DFT results

## Zn3Ga3Sb2AsS3 [Cm]
r²SCAN results
average distance from As to its 4 nearest neighbors: 2.420 angstrom
average distance from Sb to its 4 nearest neighbors: 2.573 angstrom

## InGa3Sb3As [Pmm2], ε = +1.5% along [100], all other strain components zero
PBEsol results
remark: without LO-TO splitting
top zone-centre optical mode: 229 cm-1

## Cu2CdGeSeTe3 [Cm], biaxial ε∥ = -0.75%, (001) plane
r²SCAN results
longest Te–X distance (X = first-shell neighbor): 2.839 angstrom
lattice strain Δd/d0 of the (001) planes: 0.938 %

## hexagonal Pd2Ge [P-62m]
LDA results
mean atomic volume: 14.4 Å³/atom